DFT results

transition-state theory on rev-vdW-DF2//r2SCAN+rVV10 gives the etch step (*O)3SiF + HF(g) + MeOH(g) → (*O)2SiF2 + *OH + CH3OH(g) (HF breaking the Si-O back bond, with MeOH as the proton's relay) on amorphous SiO2 with a surface OH concentration of 4.1 × 10¹⁴ cm⁻² (at the Si that starts bonded to F at 1.58, O at 1.60, O at 1.61 and O at 1.63 Å, whose 1.63 Å bond breaks, 1.45 nm² cell) (remark: r2SCAN+rVV10 missed its lab check on barriers; one patch of a glass that a learned potential made; one site of one small amorphous model; the reference surface relaxed to a lower form; the surface is metastable, as it has a lower form) a log10 k (k in s⁻¹, reaction from the adsorbed state, 25 °C) of 0.7, a log10 k (k in s⁻¹, reaction from the adsorbed state, 250 °C) of 5.4 and a log10 k (k in s⁻¹, reaction from the adsorbed state, 600 °C) of 8.0.
transition-state theory on HSE06-D3(BJ)//r2SCAN+rVV10 with a ωB97M-V cluster correction gives the reaction NH2* → NH* + H* (decomposition of an adsorbed fragment; the group's H moves to a surface C atom that is two bonds from its site) at two neighbouring top atoms (C-NH2 and bare C) on diamond(111) otherwise covered with H (0.88 nm² cell) (remark: r2SCAN+rVV10 missed its lab check on barriers) a log₁₀(k/s⁻¹) for barrier crossing at 700 °C of 5.5, a log₁₀(k/s⁻¹) for barrier crossing at 900 °C of 6.8 and a log₁₀(k/s⁻¹) for barrier crossing at 1100 °C of 7.7.
transition-state theory on RPBE//r2SCAN+rVV10 gives the reaction BH3(g) → BH2* + H* (dissociative adsorption) at the two atoms of one dimer (bare Si and bare Si) on otherwise H-covered 3C-SiC(001)-2×1 (1.52 nm² cell) (remark: r2SCAN+rVV10 missed its lab check on barriers) a log10 of the surface reaction rate constant in s⁻¹, starting from the adsorbed state, at 1100 °C of 11.8, a log10 of the surface reaction rate constant in s⁻¹, starting from the adsorbed state, at 1350 °C of 11.9 and a log10 of the surface reaction rate constant in s⁻¹, starting from the adsorbed state, at 1600 °C of 12.0.
transition-state theory on ωB97M-V//r2SCAN+rVV10 gives the ligand transfer F* + TiCl4 → Cl* + TiFCl3, which hands Cl to a top Cd atom (originally bonded to 7 F) on CdF2(111) slab (1.50 nm² cell) (remark: r2SCAN+rVV10 missed its lab check on barriers; a higher saddle may lie on the way; the products lie above the transition state) a log10 of the surface reaction rate constant in s⁻¹ at 150 °C, from the adsorbed state of 6.9, a log10 of the surface reaction rate constant in s⁻¹ at 250 °C, from the adsorbed state of 8.1 and a log10 of the surface reaction rate constant in s⁻¹ at 350 °C, from the adsorbed state of 8.9.
transition-state theory on HSE06-D3(BJ)//r2SCAN+rVV10 predicts that the etch step *OH + *OH → *O + H2O(g) (H2O forming from OH and a neighbouring OH; once the site has reacted with 2 HCl) on bare (111)-oriented bixbyite Y2O3 surface (1.94 nm² cell) (remark: not checked against measurements; the initial surface may have a lower form; the products lie above the transition state; the saddle may be that of another motion) has a log10(k/s⁻¹) for barrier crossing at 25 °C of -24.2, a log10(k/s⁻¹) for barrier crossing at 250 °C of -8.0 and a log10(k/s⁻¹) for barrier crossing at 600 °C of 0.6.
transition-state theory on HSE06-D3(BJ)//r2SCAN+rVV10 gives the reaction O-H* + WF6 → O-WF5* + HF (first ligand exchange) on GaAs (110) surface, OH:Ga = 1:1 and H:As = 1:1 in the top layer, OH on Ga and H on As (1.35 nm² cell) (remark: r2SCAN+rVV10 missed its lab check on barriers) a log10 of the surface reaction rate constant in s⁻¹, starting from the adsorbed state, at 400 °C of 6.5.
transition-state theory on ωB97M-V//r2SCAN+rVV10 predicts that the reaction N-H* + Co(iPr-amd)2 → N-Co(iPr-amd)* + HiPr-amd (first ligand exchange; iPr-amd = N,N'-diisopropylacetamidinato) on β-Si3N4 (0001) surface with NH2 and NH densities of 6.0 and 6.0 nm⁻², respectively (1.50 nm² cell) (remark: r2SCAN+rVV10 missed its lab check on barriers; a higher saddle may lie on the way; the products lie above the transition state) has a log10 of the surface reaction rate constant in s⁻¹, starting from the adsorbed state, at 100 °C of 6.4, a log10 of the surface reaction rate constant in s⁻¹, starting from the adsorbed state, at 200 °C of 7.6, a log10 of the surface reaction rate constant in s⁻¹, starting from the adsorbed state, at 300 °C of 8.4 and a log10 of the surface reaction rate constant in s⁻¹, starting from the adsorbed state, at 400 °C of 8.9.
transition-state theory on HSE06-D3(BJ)//r2SCAN+rVV10 predicts that the reaction H2S(g) → SH* + H* (dissociative adsorption; SH goes to the In atom and H to the P atom) at two top atoms that face each other across a trough (bare In and bare P) on clean InP(110) surface (1.47 nm² cell) (remark: r2SCAN+rVV10 missed its lab check on barriers) has a base-10 logarithm of the forward reaction rate constant (s⁻¹) from the adsorbed complex at 400 °C of 11.4, a base-10 logarithm of the forward reaction rate constant (s⁻¹) from the adsorbed complex at 550 °C of 11.6 and a base-10 logarithm of the forward reaction rate constant (s⁻¹) from the adsorbed complex at 700 °C of 11.8.
transition-state theory on rev-vdW-DF2//r2SCAN+rVV10 predicts that the reaction Ga(C2H5)3(g) + NH2* → NH(Ga(C2H5)2)* + C2H6(g) (exchange with a surface group; the two bonds swap partners) at a surface Al atom on H-terminated AlN(0001) apart from the reaction site (H on three top atoms in four, a neighbouring Al bears H, 1.00 nm² cell) (remark: not checked against measurements; a higher saddle may lie on the way; a lower path may exist; the saddle covers only a later part of the step; the saddle may be that of another motion; the surface rearranged as it relaxed) has a log10 k_int (k_int in s⁻¹, from an intermediate) at 1100 °C of 9.2, a log10 k_int (k_int in s⁻¹, from an intermediate) at 1350 °C of 9.9 and a log10 k_int (k_int in s⁻¹, from an intermediate) at 1600 °C of 10.4.
transition-state theory on r2SCAN+rVV10 predicts that the reaction O-H* + ZrCl4 → O-ZrCl3* + HCl (first ligand exchange) on hydroxylated monoclinic HfO2(-111) with 2.3 terminal and 2.3 bridging OH/nm² (1.31 nm² cell) (remark: this method missed its lab check on barriers; a lower path may exist; other bonds change too; the products lie above the transition state) has a log10 of the surface reaction rate constant in s⁻¹, starting from the adsorbed state, at 100 °C of -1.2, a log10 of the surface reaction rate constant in s⁻¹, starting from the adsorbed state, at 200 °C of 1.8, a log10 of the surface reaction rate constant in s⁻¹, starting from the adsorbed state, at 300 °C of 3.7 and a log10 of the surface reaction rate constant in s⁻¹, starting from the adsorbed state, at 400 °C of 5.1.
transition-state theory on rev-vdW-DF2//r2SCAN+rVV10 gives the etch step *Al + *OH + HF(g) + H2O(g) → *Al-F + H2O(g) + H2O(g) (HF turning OH into H2O, with H2O as the proton's relay) on hydroxylated α-Al2O3(0001) surface (15.3 bridging OH/nm²) (1.37 nm² cell) (remark: not checked against measurements; a lower path may exist; a surface atom is also pulled from its site; the products lie above the transition state) a log10 of the surface reaction rate constant in s⁻¹ at 25 °C, from the adsorbed state of -14.6, a log10 of the surface reaction rate constant in s⁻¹ at 250 °C, from the adsorbed state of -3.2 and a log10 of the surface reaction rate constant in s⁻¹ at 600 °C, from the adsorbed state of 2.9.
transition-state theory on HSE06-D3(BJ)//r2SCAN+rVV10 predicts that the etch step (*Si)2(*SiH)Si(NH2) + HF(g) + H2O(g) → (*Si)2SiF(NH2) + *SiH2 + H2O(g) (HF breaking the Si-Si dimer bond, with H2O as the proton's relay) on slab of Si(100)-(2×1) with one NH2 and one H bonded to every dimer, NH2 lining one side of the row and H the other (1.18 nm² cell) (remark: r2SCAN+rVV10 missed its lab check on barriers) has a log10 k (k in s⁻¹, reaction from the adsorbed state, 25 °C) of -22.4, a log10 k (k in s⁻¹, reaction from the adsorbed state, 250 °C) of -7.2 and a log10 k (k in s⁻¹, reaction from the adsorbed state, 600 °C) of 0.9.
transition-state theory on rev-vdW-DF2//r2SCAN+rVV10 predicts that the reaction BCl3 → BCl2* + Cl* (dissociative adsorption) on bare TiN(100) (1.16 nm² cell) (remark: r2SCAN+rVV10 missed its lab check on barriers) has a log10 of the surface reaction rate constant in s⁻¹, starting from the adsorbed state, at 100 °C of 11.0, a log10 of the surface reaction rate constant in s⁻¹, starting from the adsorbed state, at 200 °C of 11.4, a log10 of the surface reaction rate constant in s⁻¹, starting from the adsorbed state, at 300 °C of 11.7 and a log10 of the surface reaction rate constant in s⁻¹, starting from the adsorbed state, at 400 °C of 11.8.
transition-state theory on HSE06-D3(BJ)//r2SCAN+rVV10 gives the reaction AlMe2(OiPr) → AlMe(OiPr)* + Me* (dissociative adsorption) on clean wurtzite ZnO(10-10) surface (1.34 nm² cell) (remark: r2SCAN+rVV10 missed its lab check on barriers) a log10 of the surface reaction rate constant in s⁻¹, starting from the adsorbed state, at 100 °C of 7.9, a log10 of the surface reaction rate constant in s⁻¹, starting from the adsorbed state, at 200 °C of 8.8, a log10 of the surface reaction rate constant in s⁻¹, starting from the adsorbed state, at 300 °C of 9.4 and a log10 of the surface reaction rate constant in s⁻¹, starting from the adsorbed state, at 400 °C of 9.8.
transition-state theory on r2SCAN+rVV10 gives the reaction O-H* + AlCl3 → O-AlCl2* + HCl (first ligand exchange) on hydroxylated ZrO2 (monoclinic) (001), 7.5 bridging OH/nm^2 (1.07 nm² cell) (remark: this method missed its lab check on barriers; a higher saddle may lie on the way; a lower path may exist) a log10 of the surface reaction rate constant in s⁻¹, starting from the adsorbed state, at 100 °C of 2.5, a log10 of the surface reaction rate constant in s⁻¹, starting from the adsorbed state, at 200 °C of 5.0, a log10 of the surface reaction rate constant in s⁻¹, starting from the adsorbed state, at 300 °C of 6.6 and a log10 of the surface reaction rate constant in s⁻¹, starting from the adsorbed state, at 400 °C of 7.8.
transition-state theory on HSE06-D3(BJ)//r2SCAN+rVV10 gives the reaction O-H* + O-Ta(NtBu)(NEt2)2* → (O)2Ta(NtBu)(NEt2)* + HNEt2 (later ligand exchange; following O-H* + Ta(NtBu)(NEt2)3 → O-Ta(NtBu)(NEt2)2* + HNEt2; the grafted Ta is bonded to one O and one OH of the surface) on hydroxylated (0001) surface of hexagonal La2O3 with 10.0 OH groups per nm² (1.20 nm² cell) (remark: r2SCAN+rVV10 missed its lab check on barriers; may be largely strain; other bonds change too; the products lie above the transition state) a log10 of the rate constant in s⁻¹ at 100 °C of 7.4, a log10 of the rate constant in s⁻¹ at 200 °C of 8.4, a log10 of the rate constant in s⁻¹ at 300 °C of 9.1 and a log10 of the rate constant in s⁻¹ at 400 °C of 9.6.
transition-state theory on RPBE//r2SCAN+rVV10 gives the etch step *Ga + *NH2 + HCl(g) + H2O(g) → *Ga-Cl + H2O(g) + NH3(g) (HCl turning NH2 into NH3, with H2O as the proton's relay) on GaN(0001), with NH2 on three in four of the top Ga atoms and NH3 on the rest (1.05 nm² cell) (remark: not checked against measurements; the polar slab has an unscreened field; the saddle may be that of another motion) a log10 kf (s⁻¹) at 25 °C, from an intermediate over the barrier of 5.6, a log10 kf (s⁻¹) at 250 °C, from an intermediate over the barrier of 9.7 and a log10 kf (s⁻¹) at 600 °C, from an intermediate over the barrier of 11.9.
transition-state theory on r2SCAN+rVV10 gives the etch step (*Ge)2(*GeH)GeH + HF(g) → (*Ge)2GeHF + *GeH2 (HF breaking the Ge-Ge dimer bond) on Ge(100)-2×1 with the dangling bond of every dimer atom saturated by one H (1.28 nm² cell) (remark: this method missed its lab check on barriers) a log10 k (k in s⁻¹, reaction from the adsorbed state, 25 °C) of -11.3 and a log10 k (k in s⁻¹, reaction from the adsorbed state, 250 °C) of -1.2.
transition-state theory on rev-vdW-DF2//r2SCAN+rVV10 predicts that the reaction OH* + phenol → OPh* + H2O (surface group's replacement) on hydroxylated rutile SnO2(110), with 4.7 terminal OH and 4.7 bridging OH per nm² (1.29 nm² cell) (remark: not checked against measurements; sensitive to the slab's thickness) has a log10 of the surface reaction rate constant in s⁻¹, starting from the adsorbed state, at 100 °C of -1.4, a log10 of the surface reaction rate constant in s⁻¹, starting from the adsorbed state, at 200 °C of 1.6, a log10 of the surface reaction rate constant in s⁻¹, starting from the adsorbed state, at 300 °C of 3.6 and a log10 of the surface reaction rate constant in s⁻¹, starting from the adsorbed state, at 400 °C of 5.0.
transition-state theory on r2SCAN+rVV10 gives the reaction AlMe2(OiPr) → AlMe(OiPr)* + Me* (dissociative adsorption) on bare Al(111) surface (1.10 nm² cell) (remark: this method missed its lab check on barriers) a log10 of the surface reaction rate constant in s⁻¹, starting from the adsorbed state, at 100 °C of 4.0, a log10 of the surface reaction rate constant in s⁻¹, starting from the adsorbed state, at 200 °C of 5.9, a log10 of the surface reaction rate constant in s⁻¹, starting from the adsorbed state, at 300 °C of 7.1 and a log10 of the surface reaction rate constant in s⁻¹, starting from the adsorbed state, at 400 °C of 7.9.
transition-state theory on r2SCAN+rVV10 gives the reaction AsH2C(CH3)3(g) + Cl* → AsHC(CH3)3* + HCl(g) (exchange with a surface group; the molecule's H atom bonds to the surface group's Cl atom, and the rest of the molecule stays on the surface) at a surface Ga atom on otherwise uncovered (110) surface of GaSb (a neighbouring Sb bears H, 1.58 nm² cell) (remark: not checked against measurements; the products lie above the transition state) a log10 of the surface reaction rate constant in s⁻¹, starting from the adsorbed state, at 400 °C of 4.5, a log10 of the surface reaction rate constant in s⁻¹, starting from the adsorbed state, at 550 °C of 6.2 and a log10 of the surface reaction rate constant in s⁻¹, starting from the adsorbed state, at 700 °C of 7.3.
transition-state theory on HSE06-D3(BJ)//r2SCAN+rVV10 predicts that the reaction O-InCl2* + H2O → O-InCl(OH)* + HCl (co-reactant's ligand exchange; following O-H* + InCl3 → O-InCl2* + HCl; the grafted In is bonded to one O and two OH of the surface) on hydroxylated (010) surface of β-Ga2O3 with terminal and bridging OH densities of 5.8 and 5.8 nm⁻², respectively (1.37 nm² cell) (remark: r2SCAN+rVV10 missed its lab check on barriers; the barrier may be largely the molecule's release from another site; the products lie above the transition state) has a log10 of the surface reaction rate constant in s⁻¹, starting from the adsorbed state, at 300 °C of 3.4 and a log10 of the surface reaction rate constant in s⁻¹, starting from the adsorbed state, at 400 °C of 4.8.
transition-state theory on r2SCAN+rVV10 predicts that the etch step (*Ge)(*Si)GeF2 + HF(g) + H2O(g) → (*Si)GeF3 + *GeH + H2O(g) (HF breaking the Ge-Ge back bond, with H2O as the proton's relay; once the site has reacted with 1 HF) on H/Si0.5Ge0.5(100)-(2×1) at a coverage of one H on each dimer atom (at the Ge that starts bonded to F at 1.75, F at 1.77, Si at 2.39 and Ge at 2.42 Å, whose 2.42 Å bond breaks, 1.22 nm² cell) (remark: this method missed its lab check on barriers; one random arrangement of the alloy) has a log10 k (k in s⁻¹, reaction from the adsorbed state, 25 °C) of -15.5, a log10 k (k in s⁻¹, reaction from the adsorbed state, 250 °C) of -3.8 and a log10 k (k in s⁻¹, reaction from the adsorbed state, 600 °C) of 2.4.
transition-state theory on RPBE//r2SCAN+rVV10 predicts that the reaction O-Zr(C5H5)(NMe2)2* + H2O → O-Zr(C5H5)(NMe2)(OH)* + HNMe2 (co-reactant's ligand exchange; following O-H* + ZrCp(NMe2)3 → O-Zr(C5H5)(NMe2)2* + HNMe2; the grafted Zr is bonded to two O of the surface) on a-InGaZnO4 surface, OH coverage 6.9 nm⁻² (1.16 nm² cell) (remark: r2SCAN+rVV10 missed its lab check on barriers; a higher saddle may lie on the way; a lower path may exist; one patch of a glass that a learned potential made; the products lie above the transition state; the saddle may be that of another motion) has a log10 of the surface reaction rate constant in s⁻¹, starting from the adsorbed state, at 300 °C of 10.0.
transition-state theory on ωB97M-V//r2SCAN+rVV10 gives the ligand transfer F* + Zn(CH3)2 → CH3* + ZnF(CH3), which hands CH3 to a top In atom (originally bonded to 3 O and 3 F) on F-covered bixbyite In2O3(111) with 3.4 F atoms per nm² (1.78 nm² cell) (remark: r2SCAN+rVV10 missed its lab check on barriers; a higher saddle may lie on the way; the barrier may be largely the molecule's release from another site; the products lie above the transition state; the reagent may bind far more strongly at the surface's O) a log10 of the surface reaction rate constant in s⁻¹ at 150 °C, from the adsorbed state of -0.4, a log10 of the surface reaction rate constant in s⁻¹ at 250 °C, from the adsorbed state of 2.1 and a log10 of the surface reaction rate constant in s⁻¹ at 350 °C, from the adsorbed state of 3.8.